Computed values

When ScTi2AlN [P4/mmm] is calculated with r2SCAN, the bulk modulus is 150 GPa.
We ran r2SCAN+rVV10 on AuGaSe2 [Cc] and found that its hole mass (along c) is 0.27 m_e, its hole mass (along b) is 0.35 m_e and its hole mass (normal to the bc plane) is 1.9 m_e.
We ran r2SCAN+rVV10 on Cs₃K₃HgCl₈ [R3̄m, no. 166] and found that its quadrupole coupling size (K) is 1.99 MHz and its highest NQR line (K) is 1.02 MHz.
When Rb₂BaCdBi₂ [Pmc2₁, no. 26] is calculated with HSE06, the calculated band gap is 0.2 eV.
When CaMg₄Zn₂ [R3̄m, no. 166] is calculated with r2SCAN, the states at the Fermi level is 0.47 per eV per atom.
We ran r2SCAN on TlAsF₄ [C2, no. 5] and found that its mean Bader charge (Tl) is 0.90 e, its mean Bader charge (As) is 2.06 e and its mean Bader charge (F) is -0.74 e.
When NaMg₂TcN₄ [Pmn2₁, no. 31] is calculated with r2SCAN, the electrons per atom (filled shells, Tc 4d) is 4.5, the band centre from the valence band top (filled shells, Tc 4d) is -4.11 eV, the electrons per atom (filled shells, N 2p) is 4.4 and the band centre from the valence band top (filled shells, N 2p) is -1.94 eV.
When SrAu₈Bi₃ [P3m1, no. 156] is calculated with r2SCAN, the calculated band gap with spin-orbit coupling is 0.00 eV.
When CrFe₂AlB₄ [Pmmm, no. 47] is calculated with r2SCAN, the states at the Fermi level per eV per atom of its element (Cr 3d) is 1.14, the states at the Fermi level per eV per atom of its element (Fe 3d) is 0.47, the states at the Fermi level per eV per atom of its element (Al 3p) is 0.083 and the states at the Fermi level per eV per atom of its element (B 2p) is 0.076.
We ran HSE06 on K₄U₃HfS₈ [R3̄m, no. 166] and found that its calculated band gap is 0.0 eV.
We ran r2SCAN on Ba5AlRh2O11 [Pnma] and found that its hole mass (along b) is 3.8 m_e, its hole mass (along c) is 5.1 m_e and its hole mass (along a) is 6.0 m_e.
When DyZnGa [P6₃/mmc, no. 194] is calculated with r2SCAN, the wavelength (dip in reflectance) is 440 nm and the reflectance (dip in reflectance) is 37 %.